DFT results

H loss from adsorbed CH₃OH to give CH₂OH* and H* on β-Mo₂N(001) with Mo/N termination | rev-vdW-DF2 | d(C–H) at the transition state for the bond being cleaved 1.45 Å | TS imaginary mode frequency with a frozen slab (absolute value) 1008 cm-1 | net QTAIM charge on the adsorbate in the transition state -0.35 e | ZPE difference between transition state and initial state -0.16 eV
IL-type (ilmenite) NaNbO₃, no external stress | PBEsol (remark: not checked against measurements; the ilmenite-type cell's phonons weren't tested) | energy relative to perovskite -4.2 meV per formula unit
an N vacancy near the interface of SiO2 on GaN(1-100), 0.6 Å into the GaN from interface 2, at a site bonded to 3 Ga + 1 Si | TASK (remark: one site in one model; the defect moves or rebonds away from this site; includes a wider rearrangement of the stack; not converged with the cell's size; the same calculation in HSE06 missed its lab check) | defect transition level (+3/+1) above EV of GaN 1.10 eV
gas-phase dissociation InH(NMe3)⁻ (in loosely held pieces) → In(NMe3)⁻ + H | ωB97M-V//ωB97X-D3(BJ) (remark: not checked against measurements; the ion is at best metastable; a dipole-bound anion wouldn't show in this basis) | D(0 K) 2.56 eV
GaN(0001), with OH on three in four of the top Ga atoms and H2O on the rest, etch step *Ga + *OH + HF(g) + H2O(g) → *Ga-F + H2O(g) + H2O(g) (HF turning OH into H2O, with H2O as the proton's relay), 1.05 nm² cell | RPBE//r2SCAN+rVV10 (remark: not checked against measurements; a barrierless path may exist; a lower path may exist; other bonds change too; the polar slab has an unscreened field; the surface is metastable, as it has a lower form) | ΔE‡ relative to the adsorbed state 0.53 eV | effective activation energy Ea,eff (largest uphill climb from any state to a later one, desorption included) 0.84 eV
clean Ta(110), butanethiol adsorbed, in-plane cell area 1.23 nm² | r2SCAN+rVV10 | nearest-neighbour distance from the molecule's S to surface Ta 2.50 Å | total Bader charge of the adsorbed molecule -0.37 e
AlHCp adsorbed on Al/Sc-terminated Al3Sc(111) | optB88-vdW//rev-vdW-DF2 (remark: the same calculation in rev-vdW-DF2 missed its lab check) | ΔEf (vs. Al(s), CH₄(g), H₂(g)) 4.57 eV
Ru (ruthenium) in P6₃/mmc, #194, glide on (101̄0) with slip vector 1/3[1̄21̄0], 2% biaxial compressive strain in the plane | PBEsol on r2SCAN geometries (remark: not checked against measurements) | unstable stacking-fault energy, relaxed only along the normal 1095 mJ/m²
2H-tungsten diselenide, substitutional Be impurity at the W site (Be_W) | G₀W₀@r2SCAN + r2SCAN+rVV10 relaxation energies (remark: a lower state may be missing; not converged with the cell's size; not checked against measurements) | transition level ε(0/-) measured from the VBM 0.48 eV
half-Heusler HfRuSb, after r2SCAN structural relaxation | r2SCAN + SOC | average Fermi velocity 3.57 ×10⁵ m/s
Si–N bond cleavage in the silicon oxynitride cluster model Si(OSiH₃)₃-NHSiH₃ by H₃PO₄ in aqueous solution, 3 additional explicit H₂O, etchant at 1 mol L⁻¹, associative reaction path | ωB97M-V/SMD//B3LYP-D4 (remark: this method missed its lab check; ωB97M-V's Si-N barriers are far below those from measured etch rates) | gas-phase electronic component of the free-energy barrier at 25 °C -78.7 kJ/mol | continuum solvation contribution to the Gibbs energy of activation at 25 °C 50.4 kJ/mol | zero-point energy contribution to the Gibbs free energy of activation at 25 °C 16.7 kJ/mol | thermal enthalpy component of the free energy barrier at 25 °C -5.2 kJ/mol | ΔG‡ − ΔH‡ at 25 °C (entropic term, −TΔS‡) 73.2 kJ/mol
isolated TiO₂(112) slab of 6 cation layers cleaved from bulk anatase (I41/amd), 1 O replaced by 2 Cl apiece on each surface per 29 Å² cell | one-shot HSE06 on r2SCAN+rVV10 orbitals and geometries (remark: this method missed its lab check; the k-mesh can miss a band edge) | ionization energy from the bulk VBM averaged over both surfaces 9.51 eV